Simulation summary

PBEsol+D3(BJ) predicts that neutral antisite Al on the Te sublattice in Al<sub>2</sub>SnTe (space group I-42d, No. 122) (32-atom supercell, referenced to the pure elements) (remark: doubtful: it includes the strain energy of another functional's geometry) has a formation energy of 3.02 eV. GAM gives a neutral vacant Ti site in AlCo<sub>5</sub>NbTi (space group P4/mmm, No. 123) (32-atom supercell, referenced to the pure elements) (remark: doubtful: it includes the strain energy of another functional's geometry) a formation energy of 3.35 eV.